DFT results

Se substituting for As (site 2 of 4) in InGa2Al3As6 (R3) (1 in 24) was studied in LDA (remark: doubtful), where its ΔE_sub equals 0.23 eV.
Within PET-OMat-S (machine-learned potential), a neutral Ga antisite on the Sb site (site 1 of 2) in Ga₇As₅Sb₂ (No. 1) (28-site supercell, all Δμ = 0 relative to the elemental phases) is found to have a defect formation energy of 1.11 eV.
Within r2SCAN+D3(BJ)-ATM, LaBa₃O₄ (No. 12) is found to have a mean atomic volume of 19.8 Å3/atom.
The neutral C interstitial in Nb₃HfCa₄N₈ (No. 166) (32-site supercell, all Δμ = 0 relative to the elemental phases) was studied in PET-OMat-S (machine-learned potential), where its defect formation energy equals 3.91 eV.
A Se substitutional on Bi in anti-Ruddlesden–Popper Bi₂Ca₄O (1/10 substitution) was studied in PET-OMat-S (machine-learned potential), where its ΔE_sub equals -1.29 eV.
A neutral Al vacancy (site 3 of 4) in Al₉Cu₂Ir (No. 123) (supercell of 48 atoms) was studied in r2SCAN, where its average outward breathing displacement of the defect's nearest neighbours equals -0.051 Å and its largest displacement of a host atom equals 0.118 Å.
Within HSE06, a Pd substitutional on Cu in ZnCu₂Y₃Mg₃ (No. 157) (1/6 substitution) is found to have a D(E) averaged from about 0.4 eV below to about 0.4 eV above EF of 0.588 states/eV per atom.
Mo₃TaTi₂ (No. 99) was studied in EAM (force field), where its Hill-averaged shear modulus GH equals 83.46 GPa, its VRH-averaged elastic modulus E equals 218.2 GPa, its C11 equals 284.3 GPa, its C12 equals 145.9 GPa, its C13 equals 146.5 GPa and its C33 equals 254.6 GPa.